| formula | space group | system | theory | heat of formation [eV/atom] |
|---|---|---|---|---|
| Th<sub>2</sub>V<sub>2</sub>Fe<sub>15</sub> | R-3m | - | r2SCAN meta-GGA | 0.00 |
| VWN<sub>2</sub> | P6<sub>3</sub>/mmc | NM calculation | r2SCAN meta-GGA | -0.63 |
| BeIn2S4 | Pnma | - | r2SCANh | -0.90 |
| Cs2I3 | P-3m1 | - | r2SCAN+rVV10 | -1.36 |